Simulation summary

- wurtzite ZnO (P6₃mc, #186), arsenic-for-zinc substitution (As_Zn), charge +2, spin 1/2, about C3v symmetry, nucleus: Zn with 4 O at 1.94 to 2.16 Å, 3.35 Å from the atom with the most spin, mean of 3 alike: DFT-HSE06 (remark: this charge is never the stable one; the isotropic part lacks core polarization) ⁶⁷Zn isotropic hyperfine interaction A_iso 2.12 MHz, b(⁶⁷Zn) (hyperfine convention A∥ = a + 2b) 0.25 MHz
- Ga1 In1 O4 Zn1 (P2/m, #10), gold-for-gallium substitution (Au_Ga), Ga and Zn ordered in rows, charge +1, spin 1/2, about Cs symmetry, nucleus: Zn with 4 O at 1.95 to 2.00 Å, 2.0 Å from the atom with the most spin, mean of 2 alike: PBEsol on HSE06 geometries (remark: the isotropic part lacks core polarization) ⁶⁷Zn isotropic hyperfine interaction A_iso -9.10 MHz, b(⁶⁷Zn) (hyperfine convention A∥ = a + 2b) 2.72 MHz
- diamond cubic Si, zinc-vacancy complex (Zn_Si–Vac_Si), charge -1, spin 1/2, about Cs symmetry, nucleus: Zn with 6 Si at 2.72 to 2.78 Å, part of the defect, 2.78 Å from the atom with the most spin: DFT-HSE06 (remark: the isotropic part lacks core polarization) ⁶⁷Zn isotropic hyperfine interaction A_iso -45.6 MHz, b(⁶⁷Zn) (hyperfine convention A∥ = a + 2b) 1.76 MHz